Ni3Hg2SbO8 (P43212) by r2SCAN+U → bulk modulus B_0 151 GPa
InRuNbMg (F-43m) by r2SCAN+rVV10 → bulk modulus B_0 156 GPa
In2Y5O2 (Imma) by r2SCAN → bulk modulus B_0 74 GPa
NiO2 (Pnnm) by r2SCAN → bulk modulus B_0 241 GPa
ZrB2 (I41/amd) by r2SCAN → bulk modulus B_0 246 GPa [experiment: ZrB2 (P6/mmm): bulk modulus 218 GPa]
Ba2HfTaO6 (Fm-3m) by r2SCAN+rVV10 → bulk modulus B_0 188 GPa
Co2Sn3Te3 (R-3) by r2SCAN → bulk modulus B_0 78 GPa
NiRuAl2 (Fm-3m) by r2SCAN → bulk modulus B_0 200 GPa
GeSiAs2 (Cm) by r2SCAN+rVV10 → bulk modulus B_0 33 GPa
Zn2MgAs2 (I41/acd) by r2SCAN+rVV10 → bulk modulus B_0 64 GPa
GaInPtCa2As3 (P-3m1) by r2SCAN+rVV10 → bulk modulus B_0 68 GPa
Sc3Sb2Te (Cmcm) by r2SCAN → bulk modulus B_0 69 GPa